When a silicon interstitial defect in Ge<sub>4</sub>SeS<sub>3</sub> [P-1, triclinic] (alloy with an ordered atomic arrangement) is calculated with r²SCAN+rVV10 with HSE06 band edges (remark: a charge may not be stable; a lower state may be missing; a further charge may be stable), the maximum stable charge state is 4 e. When a carbon-on-oxygen substitution neighboring a carbon-on-oxygen substitution in o-hafnium(IV) oxide [Pca2<sub>1</sub>, orthorhombic] (charge state -1, total spin 1/2, O sites with CN = 4 (avg. O–Hf 2.18 Å) and CN = 4 (avg. 2.18 Å), point group ≈ C1) is calculated with DD-PBE0 on HSE06 geometries (remark: the electron may be partly the host's own), the total spin population on the C atoms is 0.61 electrons, the total spin population on the Hf atoms is 0.26 electrons and the total spin population on the O atoms is 0.13 electrons. We ran r²SCAN on platinum dialuminide [Fm-3m, cubic] (fluorite lattice, [100] tensile loading under constant 4 GPa hydrostatic confinement, all other strains free to relax, stress and strain as increments from the hydrostatic preload) (remark: past the first instability in r2SCAN) and found that its minimum eigenvalue of the acoustic tensor at 10% tensile strain is -15.1 GPa, its minimum eigenvalue of the acoustic tensor at 12.5% tensile strain is -26.9 GPa, its minimum eigenvalue of the acoustic tensor at 20% tensile strain is -48.8 GPa, its minimum eigenvalue of the acoustic tensor at 32.5% tensile strain is -108.9 GPa and its minimum eigenvalue of the acoustic tensor at 50% tensile strain is -30.8 GPa. We ran RPBE on diffusion of the interstitial H along the (114)[1-10] symmetric tilt grain boundary in C11b MoSi2 (remark: not checked against measurements) and found that its segregation energy relative to the same defect in bulk MoSi<sub>2</sub> (negative = favourable) is -0.80 eV. We ran PBEsol ΔSCF on r²SCAN+rVV10 geometries on a surface O atom (bonded to H and Si, and to In of the adsorbate; donating an H bond to N; 1.0 Å below the adsorbate-free surface's top heavy atom) beside intact adsorbed InMe3 on non-crystalline Si<sub>2</sub>N<sub>2</sub>O with 1.7 NH<sub>2</sub>, 3.4 OH and 3.4 NH terminations per nm² (surface concentration Γ = 0.85 nm⁻²) (remark: its lab check passed, but had no case like this; one small patch, and a learned potential made the glass; the surface is metastable, as it has a lower form) and found that its O 1s core-level binding energy (CLBE, from the surface's pre-adsorption vacuum level, aligned to one measured peak) is 537.17 eV and its E<sub>B</sub>(O 1s) − E<sub>B</sub>(substrate O 1s) is 0.82 eV. When the reaction O-H* + TaCl5 → O-TaCl4* + HCl (first ligand exchange) on hydroxylated hexagonal La2O3(0001), with 10.0 OH per nm² (1.20 nm² cell) is calculated with rev-vdW-DF2//r²SCAN+rVV10 (remark: not checked against measurements), the net reaction energy including product desorption, from separated reactants to separated products is -1.98 eV, the energy of the adsorbed products relative to the separated reactants, before desorption is -2.28 eV and the E<sub>des</sub> of the gaseous product is 0.30 eV. We ran ωB97M-V//r²SCAN+rVV10 on NH<sub>2</sub> on 4H-polytype SiC(000-1) whose top C atoms each carry one H (coverage 1.02 per nm², reacted: NH3 (with H from the surface, unbound)) (remark: not checked against measurements; other products may be lower) and found that its energy change on reactive adsorption of the gas-phase molecule (negative if exothermic) is -0.55 eV. We ran r²SCAN with semicore states on an O atom (bonded to 3 In and 1 Ga at 1.95 to 2.35 Å) in amorphous indium gallium oxide with an atomic In:Ga ratio of 3:1 (quenched, defect-free, sample ID 8) (remark: such values missed their lab check; a learned potential made the glass) and found that its ¹⁷O quadrupole coupling constant (C_Q) is -1.57 MHz.